DFT-PBEsol run on Ni2OS (space group R-3m) finished: largest spin moment on one atom = 0.682 μB
PBE+U run on CaCr2F8 (space group I422, No. 97) finished: net moment = 0.55 μB/atom
r2SCAN+D3(BJ)-ATM run on KBa4Sb3O (space group I4/mcm, No. 140) finished: volume = 36.1 Å³/atom
DFT-PBEsol run on TaP (space group P-6m2, No. 187) finished: volume = 15.5 Å³/atom
DFT-PBE run on FeNi2O3 (space group P-3m1), +1.6% biaxial strain in the (10-10) plane (remark: not the ground state) finished: density of states within about 0.2 eV of the Fermi level = 0.787 states/eV per atom, spin polarisation near the Fermi level = -52.94 %, largest spin moment on one atom = 3.627 μB
WC run on GdInN2 (space group R-3m, No. 166), +3% biaxial strain in the (0001) plane finished: largest spin moment on one atom = 6.900 μB
DFT-PBEsol run on AgNbS3 (space group R3c, No. 161), +3.6% uniaxial strain along [1-100], other dimensions held (remark: doubtful: the gap is so narrow that the bands may be inverted) finished: mean electron mass = 0.57 m_e
DFT-PBE run on TaNb (space group P4/nmm, No. 129), -1% biaxial strain in the (001) plane finished: volume = 18.1 Å³/atom
MACE-MPA-0 (machine-learned potential) run on Ga3NSb2 (space group Imm2) (remark: without LO-TO splitting) finished: top optical phonon = 426 cm-1
DFT-HSE06 run on 4H-Ge (space group P63/mmc), -2% biaxial strain in the (0001) plane finished: computed band gap = 0.58 eV
DFT (LDA) run on GaAlAs2 (space group P3m1, No. 156) finished: volume = 22.3 Å³/atom
DFT-PBE run on GaB2N2As (space group P3m1, No. 156), at 2.5 GPa finished: density of states within about 0.2 eV of the Fermi level = 0.040 states/eV per atom